We ran ωB97X-D3(BJ) on gaseous BOF2⁺ (triplet, cation of: difluorooxoboron) and found that its distance between B and O is 1.649 Å, its center–ligand internuclear distance R(B–F) is 1.267 Å, its F-B-F bond angle is 141 degrees and its F–B–O angle is 110 degrees. We ran harmonic transition-state theory on RPBE//rev-vdW-DF2 on the reaction CH3CHC* → CH2CHC* + H* on Mo(321) and found that its log10 of the rate constant of the forward reaction in s⁻¹ at 200 °C is 11.7, its log10 of the rate constant of the forward reaction in s⁻¹ at 300 °C is 11.9, its log10 of the rate constant of the forward reaction in s⁻¹ at 400 °C is 12.1 and its lg(k_rev/s⁻¹) at 300 °C, site-normalised, unit coverages is 3.4. When the reaction 1/2 S2(g) → S(surface) on clean Al(110) surface after uptake of 13.3 S atoms/nm² (periodic surface cell, 0.90 nm² in area) is calculated with RPBE//r2SCAN+rVV10 (remark: r2SCAN+rVV10 missed its lab check; a rebuilt layer, which a real surface needn't reach), the mean energy change of the reaction on going from zero to this coverage is -2.19 eV and the mean ΔE_rxn from 8.9 nm⁻² up to this coverage is -2.29 eV. We ran DFT (r2SCAN) on an O atom (neighbours Zn at 1.91 Å (which has 3 O), Zn at 1.94 Å (3 O), Zn at 1.95 Å (5 O), Zn at 1.95 Å (4 O); 2.49 Å from the defect) at an O vacancy holding one H (charge -1; as H on metal; the missing O was bonded to 4 Zn; nearest metals Zn at 1.4 Å, Zn at 1.6 Å, Zn at 1.8 Å, Zn at 2.2 Å and Zn at 3.6 Å) in amorphous oxide of Ga and Zn in the atomic ratio 1:5 (remark: such values missed their lab check; a learned potential made the glass; metals trap two of the electrons, and in HSE06 such forms are almost never as stable as charge +1; the sign means little, as η is near 1) and found that its oxygen-17 quadrupolar coupling C_Q is -1.11 MHz and its EFG tensor asymmetry is 0.79. We ran PBE0-D3(BJ) on the gas-phase reaction Ti(NMe2)4 → TiH(NMe2)3 + MeN=CH2 (remark: not checked against measurements) and found that its reaction enthalpy at 298 K is 201.2 kJ mol⁻¹ and its ΔS of reaction at T = 298 K and p = 1 bar is 166 J/(mol K). We ran r2SCAN-D4//ωB97X-D3(BJ) on gaseous Mo(O)HCl (name: chlorohydridooxomolybdenum) (remark: not checked against measurements) and found that its vertical ionisation energy (VIE) is 9.56 eV, its IE_ad (rearranged cation structure) is 8.53 eV, its vertical electron affinity EA_v is 1.45 eV, its EA_ad is 1.54 eV and its vertical photodetachment energy of the anion is 1.57 eV. When cleavage of hydrogen from surface-bound CH2, with CH and H both staying adsorbed, on Mo5Si3(110) terminated by silicon is calculated with harmonic transition-state theory on rev-vdW-DF2 (remark: this method missed its lab check on barriers), the log10 of the rate constant of the forward reaction in s⁻¹ at 200 °C is 7.9, the log10 of the rate constant of the forward reaction in s⁻¹ at 300 °C is 8.8, the log10 of the rate constant of the forward reaction in s⁻¹ at 400 °C is 9.4 and the lg(k_rev/s⁻¹) at 300 °C, site-normalised, unit coverages is 6.0. We ran rev-vdW-DF2 on the reaction Ti(N(CH3)2)4* → Ti(CH3NCH2)(N(CH3)2)3* + H* on Si-terminated C54-TiSi2(111) precovered with 8.8 Si per nm² (slab area 1.82 × 10⁻¹⁴ cm² per cell) (remark: the barrier may be far too high, as the path may not begin at the reactant's lowest pose; the search may have missed a lower arrangement of the layer) and found that its stretched C-H bond length in the TS geometry (bond breaking) is 1.57 Å, its TS imaginary mode frequency with a frozen slab (absolute value) is 420 cm⁻¹, its Bader charge on the adsorbate in the transition state (net) is 0.04 e and its E_ZPE(TS) − E_ZPE(IS) is -0.17 eV. When the gas-phase reaction Zn(C2H5)(dmap) → Zn(C2H5) + dmap (dmap: 1-dimethylamino-2-propoxide) is calculated with r2SCAN+rVV10//PBE0-D3(BJ) (remark: not checked against measurements), the reaction enthalpy at 298 K is 371.2 kJ mol⁻¹. When Fe on Al's site in zinc-blende AlAs (space group F-43m) (neutral, 5 unpaired electrons, 1e20 defects/cm³, 300 K, relaxation-time approximation) is calculated with PBEsol (partly with r2SCAN force constants) + T-matrix and Boltzmann transport (remark: the same calculation in r2SCAN missed its lab check; leaves out scattering by the defect's spin or reorientation), the 50% accumulation frequency of the lattice thermal conductivity is 1.6 THz and the mean free path below which phonons carry 50% of the heat is 380 nm. When the reaction O-H* + SiMe3(NMe2) → O-SiMe3* + HNMe2 (SiMe3(NMe2) = (dimethylamino)trimethylsilane) on a-HfO2 (6.7 OH/nm²) (at a gas pressure of 10 Pa, in a 1.19 nm² simulation cell) is calculated with transition-state theory on r2SCAN+rVV10 (remark: not checked against measurements; one patch of a glass that a learned potential made; other bonds change too), the EA (Arrhenius) for volatile product desorption at 250 °C is 0.59 eV, the log10 of the frequency factor for desorption of the gaseous product in s⁻¹ at 250 °C is 16.7 and the log10[k_des(product) (s⁻¹)] at 250 °C is 11.0. We ran rev-vdW-DF2 on CH3Br adsorbed on N/Ti-terminated TiN(100) (remark: this method missed its lab check on binding energies) and found that its harmonic Gibbs free energy of adsorption at 10 Pa and 200 °C is 0.61 eV, its harmonic Gibbs free energy of adsorption at 10 Pa and 300 °C is 0.82 eV and its harmonic Gibbs free energy of adsorption at 10 Pa and 400 °C is 1.03 eV. When a Zn atom (bonded to 4 O at 1.92 to 2.02 Å) in amorphous oxide of In and Zn in the atomic ratio 1:1 (defect-free quenched configuration #3) is calculated with r2SCAN with semicore states (remark: such values missed their lab check; a learned potential made the glass), the ⁶⁷Zn NQCC (C_Q) is 23.0 MHz. We ran DFT (r2SCAN) on an H atom (neighbours Ga at 1.61 Å (which has 3 O), Zn at 1.83 Å (3 O); nearest O at 2.61 and 2.66 Å) at an O vacancy holding one H (charge +1; as H on metal; the missing O was bonded to 2 Ga and 2 Zn; nearest metals Zn at 1.7 Å, Ga at 1.7 Å, Ga at 2.3 Å, Zn at 2.6 Å and Zn at 3.6 Å) in InGaZnO4 in the amorphous phase (remark: such values missed their lab check, which had only other elements; a learned potential made the glass) and found that its nuclear quadrupole coupling constant C_Q of ²H is 0.076 MHz and its EFG tensor asymmetry is 0.23. We ran r2SCAN ΔSCF on r2SCAN+rVV10 geometries on a C atom (bonded to 3 H and Si; one of 3 alike) of intact adsorbed SiMe3(NMe2) on (111) surface of iridium with 25% of its fcc hollows occupied by oxygen in a 2×2 superstructure (adsorbate coverage of 0.98 per nm²) (remark: not checked against measurements; at best metastable, as a reacted form is lower) and found that its C 1s core-level shift vs. C bound to 3 H and Si in gas-phase DMATMS after adding the work function of the adsorbate-free surface is -0.19 eV, its initial-state term of the carbon 1s core-level shift (CLS) after adding the adsorbate-free surface's work function, taking carbon bonded to 3 H and Si in an isolated (CH₃)₃SiN(CH₃)₂ molecule as zero is 1.37 eV and its ΔBE_final(C 1s) (screening term, vs C bonded to 3 H and Si in gas-phase Me3SiNMe2, adsorbate-free surface WF added) is -1.56 eV. When Y-substituted m-phase ZrO2 (P21/c) with an Y cation fraction of 12.5% and a compensating O-vacancy fraction of 3.12% (unstressed, disorder represented by a single Zr28Y4O62 quasirandom cell) is calculated with DFT (LDA) (remark: not checked against measurements; a more distorted form of the stress-free polar phase is lower), the energy difference from the polar Pca2_1 phase, E − E(Pca2_1) is -31.2 meV per formula unit.